DFT results

the gas-phase reaction Mo(iPr-amd)3 + H2 → MoH(iPr-amd)2 + HiPr-amd (iPr-amd: N,N'-diisopropylacetamidinato) was studied in transition-state theory on PBE0-D3(BJ) (remark: not checked against measurements; the saddle lies below the separated products; oxidative addition wasn't searched), where its log10(k′/s⁻¹), with k′ the pseudo-first-order rate constant at 100 Pa co-reactant and 200 °C equals -7.6, its log10(k′/s⁻¹), with k′ the pseudo-first-order rate constant at 100 Pa co-reactant and 300 °C equals -5.6 and its log10(k′/s⁻¹), with k′ the pseudo-first-order rate constant at 100 Pa co-reactant and 400 °C equals -4.2. the gas-phase reaction WO2Cl2 + H2O → WO2Cl(OH) + HCl was studied in transition-state theory on CCSD(T)//PBE0-D3(BJ) (remark: not checked against measurements; the barrier from the reactants' complex may be much higher), where its log10(k′/s⁻¹), with k′ the pseudo-first-order rate constant at 100 Pa co-reactant and 200 °C equals -2.3, its log10(k′/s⁻¹), with k′ the pseudo-first-order rate constant at 100 Pa co-reactant and 300 °C equals -1.4 and its log10(k′/s⁻¹), with k′ the pseudo-first-order rate constant at 100 Pa co-reactant and 400 °C equals -0.7. Within transition-state theory on CCSD(T)//PBE0-D3(BJ), the gas-phase reaction MgCp2 + H2O → MgCp(OH) + CpH (remark: not checked against measurements; the saddle lies below the separated products; the barrier from the reactants' complex may be much higher) is found to have a log10(k′/s⁻¹), with k′ the pseudo-first-order rate constant at 100 Pa co-reactant and 200 °C of 0.1, a log10(k′/s⁻¹), with k′ the pseudo-first-order rate constant at 100 Pa co-reactant and 300 °C of 0.7 and a log10(k′/s⁻¹), with k′ the pseudo-first-order rate constant at 100 Pa co-reactant and 400 °C of 1.1. Within transition-state theory on PBE0-D3(BJ), the gas-phase reaction HfI4 + H2O → HfI3(OH) + HI (remark: not checked against measurements; the barrier from the reactants' complex may be much higher) is found to have a log10(k′/s⁻¹), with k′ the pseudo-first-order rate constant at 100 Pa co-reactant and 200 °C of 1.3, a log10(k′/s⁻¹), with k′ the pseudo-first-order rate constant at 100 Pa co-reactant and 300 °C of 1.7 and a log10(k′/s⁻¹), with k′ the pseudo-first-order rate constant at 100 Pa co-reactant and 400 °C of 2.0. the gas-phase reaction Rh(Me-amd)3 + H2 → RhH(Me-amd)2 + HMe-amd (Me-amd: N,N'-dimethylacetamidinato) was studied in transition-state theory on r²SCAN-D4//PBE0-D3(BJ) (remark: not checked against measurements; oxidative addition wasn't searched), where its log10(k′/s⁻¹), with k′ the pseudo-first-order rate constant at 100 Pa co-reactant and 200 °C equals -6.2, its log10(k′/s⁻¹), with k′ the pseudo-first-order rate constant at 100 Pa co-reactant and 300 °C equals -4.4 and its log10(k′/s⁻¹), with k′ the pseudo-first-order rate constant at 100 Pa co-reactant and 400 °C equals -3.1. the gas-phase reaction Cu(dmap)2 + NH3 → Cu(NH2)(dmap) + Hdmap (dmap: 1-dimethylamino-2-propoxo) was studied in transition-state theory on PBE0-D3(BJ) (remark: not checked against measurements; the saddle lies below the separated products; the barrier from the reactants' complex may be much higher), where its log10(k′/s⁻¹), with k′ the pseudo-first-order rate constant at 100 Pa co-reactant and 200 °C equals -2.4, its log10(k′/s⁻¹), with k′ the pseudo-first-order rate constant at 100 Pa co-reactant and 300 °C equals -1.6 and its log10(k′/s⁻¹), with k′ the pseudo-first-order rate constant at 100 Pa co-reactant and 400 °C equals -1.1. Within transition-state theory on PBE0-D3(BJ), the gas-phase reaction Ru(hfac)2 + H2O → Ru(OH)(hfac) + Hhfac (hfac: hexafluoroacetylacetonato) (remark: not checked against measurements; the saddle lies below the separated products; a ground state's spin is unsure; a lower saddle may have been missed; the barrier from the reactants' complex may be much higher) is found to have a log10(k′/s⁻¹), with k′ the pseudo-first-order rate constant at 100 Pa co-reactant and 200 °C of -11.4, a log10(k′/s⁻¹), with k′ the pseudo-first-order rate constant at 100 Pa co-reactant and 300 °C of -9.0 and a log10(k′/s⁻¹), with k′ the pseudo-first-order rate constant at 100 Pa co-reactant and 400 °C of -7.2. the gas-phase reaction ZrH4 + NH3 → ZrH3(NH2) + H2 was studied in transition-state theory on ωB97M(2)//PBE0-D3(BJ) (remark: not checked against measurements; the reactants first form a complex; the barrier from the reactants' complex may be much higher), where its log10(k′/s⁻¹), with k′ the pseudo-first-order rate constant at 100 Pa co-reactant and 200 °C equals 6.4, its log10(k′/s⁻¹), with k′ the pseudo-first-order rate constant at 100 Pa co-reactant and 300 °C equals 6.0 and its log10(k′/s⁻¹), with k′ the pseudo-first-order rate constant at 100 Pa co-reactant and 400 °C equals 5.8. the gas-phase reaction AsMe3 + HF → AsMe2F + CH4 was studied in transition-state theory on PBE0-D3(BJ) (remark: not checked against measurements; the barrier from the reactants' complex may be much higher), where its log10(k′/s⁻¹), with k′ the pseudo-first-order rate constant at 100 Pa co-reactant and 200 °C equals -17.8, its log10(k′/s⁻¹), with k′ the pseudo-first-order rate constant at 100 Pa co-reactant and 300 °C equals -14.1 and its log10(k′/s⁻¹), with k′ the pseudo-first-order rate constant at 100 Pa co-reactant and 400 °C equals -11.5. the gas-phase reaction Ir(MeCp)(CO)2 + NH3 → Ir(NH2)(CO)2 + MeCpH was studied in transition-state theory on ωB97M(2)//PBE0-D3(BJ) (remark: not checked against measurements; the saddle lies below the separated products; the barrier from the reactants' complex may be much higher), where its log10(k′/s⁻¹), with k′ the pseudo-first-order rate constant at 100 Pa co-reactant and 200 °C equals -12.3, its log10(k′/s⁻¹), with k′ the pseudo-first-order rate constant at 100 Pa co-reactant and 300 °C equals -9.9 and its log10(k′/s⁻¹), with k′ the pseudo-first-order rate constant at 100 Pa co-reactant and 400 °C equals -8.1. the gas-phase reaction SeI2 + NH3 → SeI(NH2) + HI was studied in transition-state theory on r²SCAN-D4//PBE0-D3(BJ) (remark: not checked against measurements; the saddle lies below the separated products; the barrier from the reactants' complex may be much higher), where its log10(k′/s⁻¹), with k′ the pseudo-first-order rate constant at 100 Pa co-reactant and 200 °C equals -3.7, its log10(k′/s⁻¹), with k′ the pseudo-first-order rate constant at 100 Pa co-reactant and 300 °C equals -2.6 and its log10(k′/s⁻¹), with k′ the pseudo-first-order rate constant at 100 Pa co-reactant and 400 °C equals -1.9. Within transition-state theory on r²SCAN-D4//PBE0-D3(BJ), the gas-phase reaction Ti(OEt)4 + H2 → TiH(OEt)3 + EtOH (remark: not checked against measurements; the saddle lies below the separated products) is found to have a log10(k′/s⁻¹), with k′ the pseudo-first-order rate constant at 100 Pa co-reactant and 200 °C of -11.1, a log10(k′/s⁻¹), with k′ the pseudo-first-order rate constant at 100 Pa co-reactant and 300 °C of -8.5 and a log10(k′/s⁻¹), with k′ the pseudo-first-order rate constant at 100 Pa co-reactant and 400 °C of -6.7. the gas-phase reaction Te(OiPr)2 + NH3 → Te(NH2)(OiPr) + iPrOH was studied in transition-state theory on PBE0-D3(BJ) (remark: not checked against measurements; the barrier from the reactants' complex may be much higher), where its log10(k′/s⁻¹), with k′ the pseudo-first-order rate constant at 100 Pa co-reactant and 200 °C equals -5.6, its log10(k′/s⁻¹), with k′ the pseudo-first-order rate constant at 100 Pa co-reactant and 300 °C equals -4.2 and its log10(k′/s⁻¹), with k′ the pseudo-first-order rate constant at 100 Pa co-reactant and 400 °C equals -3.3. the gas-phase reaction SiMeCl3 + H2O → SiCl3(OH) + CH4 was studied in transition-state theory on r²SCAN-D4//PBE0-D3(BJ) (remark: not checked against measurements; the barrier from the reactants' complex may be much higher), where its log10(k′/s⁻¹), with k′ the pseudo-first-order rate constant at 100 Pa co-reactant and 200 °C equals -16.7, its log10(k′/s⁻¹), with k′ the pseudo-first-order rate constant at 100 Pa co-reactant and 300 °C equals -13.4 and its log10(k′/s⁻¹), with k′ the pseudo-first-order rate constant at 100 Pa co-reactant and 400 °C equals -11.0. Within transition-state theory on r²SCAN-D4//PBE0-D3(BJ), the gas-phase reaction InMe3 + H2O → InMe2(OH) + CH4 (remark: not checked against measurements; the barrier from the reactants' complex may be much higher) is found to have a log10(k′/s⁻¹), with k′ the pseudo-first-order rate constant at 100 Pa co-reactant and 200 °C of 0.6, a log10(k′/s⁻¹), with k′ the pseudo-first-order rate constant at 100 Pa co-reactant and 300 °C of 1.0 and a log10(k′/s⁻¹), with k′ the pseudo-first-order rate constant at 100 Pa co-reactant and 400 °C of 1.3. the gas-phase reaction Ti(C5Me5)(OMe)3 + NH3 → Ti(C5Me5)(NH2)(OMe)2 + MeOH was studied in transition-state theory on ωB97M(2)//PBE0-D3(BJ) (remark: not checked against measurements; the saddle lies below the separated products; the barrier from the reactants' complex may be much higher), where its log10(k′/s⁻¹), with k′ the pseudo-first-order rate constant at 100 Pa co-reactant and 200 °C equals -5.3, its log10(k′/s⁻¹), with k′ the pseudo-first-order rate constant at 100 Pa co-reactant and 300 °C equals -4.1 and its log10(k′/s⁻¹), with k′ the pseudo-first-order rate constant at 100 Pa co-reactant and 400 °C equals -3.1. Within transition-state theory on r²SCAN-D4//PBE0-D3(BJ), the gas-phase reaction MoO2(Me-amd)2 + NH3 → MoO2(NH2)(Me-amd) + HMe-amd (Me-amd: N,N'-dimethylacetamidinato) (remark: not checked against measurements; the saddle lies below the separated products; the barrier from the reactants' complex may be much higher) is found to have a log10(k′/s⁻¹), with k′ the pseudo-first-order rate constant at 100 Pa co-reactant and 200 °C of -0.5, a log10(k′/s⁻¹), with k′ the pseudo-first-order rate constant at 100 Pa co-reactant and 300 °C of -0.2 and a log10(k′/s⁻¹), with k′ the pseudo-first-order rate constant at 100 Pa co-reactant and 400 °C of 0.0. Within transition-state theory on r²SCAN-D4//PBE0-D3(BJ), the gas-phase reaction InMe3 + H2S → InMe2(SH) + CH4 (remark: not checked against measurements; the barrier from the reactants' complex may be much higher) is found to have a log10(k′/s⁻¹), with k′ the pseudo-first-order rate constant at 100 Pa co-reactant and 200 °C of 0.7, a log10(k′/s⁻¹), with k′ the pseudo-first-order rate constant at 100 Pa co-reactant and 300 °C of 1.0 and a log10(k′/s⁻¹), with k′ the pseudo-first-order rate constant at 100 Pa co-reactant and 400 °C of 1.3. Within transition-state theory on ωB97M(2)//PBE0-D3(BJ), the gas-phase reaction SiMe3(NHSiMe3) + H2O → SiMe3(OH) + SiMe3(NH2) (remark: not checked against measurements; the barrier from the reactants' complex may be much higher) is found to have a log10(k′/s⁻¹), with k′ the pseudo-first-order rate constant at 100 Pa co-reactant and 200 °C of -11.2, a log10(k′/s⁻¹), with k′ the pseudo-first-order rate constant at 100 Pa co-reactant and 300 °C of -9.0 and a log10(k′/s⁻¹), with k′ the pseudo-first-order rate constant at 100 Pa co-reactant and 400 °C of -7.4. the gas-phase reaction Zr(MeCp)2Me(OMe) + H2O → Zr(MeCp)2Me(OH) + MeOH was studied in transition-state theory on PBE0-D3(BJ) (remark: not checked against measurements; the saddle lies below the separated products; the barrier from the reactants' complex may be much higher), where its log10(k′/s⁻¹), with k′ the pseudo-first-order rate constant at 100 Pa co-reactant and 200 °C equals -0.1, its log10(k′/s⁻¹), with k′ the pseudo-first-order rate constant at 100 Pa co-reactant and 300 °C equals 0.2 and its log10(k′/s⁻¹), with k′ the pseudo-first-order rate constant at 100 Pa co-reactant and 400 °C equals 0.4. the gas-phase reaction WCp2H2 + NH3 → WCpH2(NH2) + CpH was studied in transition-state theory on ωB97M(2)//PBE0-D3(BJ) (remark: not checked against measurements; the saddle lies below the separated products; the barrier from the reactants' complex may be much higher), where its log10(k′/s⁻¹), with k′ the pseudo-first-order rate constant at 100 Pa co-reactant and 200 °C equals -19.8, its log10(k′/s⁻¹), with k′ the pseudo-first-order rate constant at 100 Pa co-reactant and 300 °C equals -15.9 and its log10(k′/s⁻¹), with k′ the pseudo-first-order rate constant at 100 Pa co-reactant and 400 °C equals -13.2. the gas-phase reaction SiHMe(OEt)2 + H2O → SiMe(OH)(OEt)2 + H2 was studied in transition-state theory on CCSD(T)//PBE0-D3(BJ) (remark: not checked against measurements; the barrier from the reactants' complex may be much higher), where its log10(k′/s⁻¹), with k′ the pseudo-first-order rate constant at 100 Pa co-reactant and 200 °C equals -13.8, its log10(k′/s⁻¹), with k′ the pseudo-first-order rate constant at 100 Pa co-reactant and 300 °C equals -11.1 and its log10(k′/s⁻¹), with k′ the pseudo-first-order rate constant at 100 Pa co-reactant and 400 °C equals -9.2. the gas-phase reaction Mo(NEtMe)6 + H2O → Mo(NEtMe)5(OH) + HNEtMe was studied in transition-state theory on ωB97M-V//PBE0-D3(BJ) (remark: not checked against measurements; the barrier from the reactants' complex may be much higher), where its log10(k′/s⁻¹), with k′ the pseudo-first-order rate constant at 100 Pa co-reactant and 200 °C equals -20.6, its log10(k′/s⁻¹), with k′ the pseudo-first-order rate constant at 100 Pa co-reactant and 300 °C equals -16.8 and its log10(k′/s⁻¹), with k′ the pseudo-first-order rate constant at 100 Pa co-reactant and 400 °C equals -14.2. Within transition-state theory on PBE0-D3(BJ), the gas-phase reaction Se(OtBu)2 + H2O → Se(OH)(OtBu) + tBuOH (remark: not checked against measurements; the barrier from the reactants' complex may be much higher) is found to have a log10(k′/s⁻¹), with k′ the pseudo-first-order rate constant at 100 Pa co-reactant and 200 °C of -11.9, a log10(k′/s⁻¹), with k′ the pseudo-first-order rate constant at 100 Pa co-reactant and 300 °C of -9.4 and a log10(k′/s⁻¹), with k′ the pseudo-first-order rate constant at 100 Pa co-reactant and 400 °C of -7.7.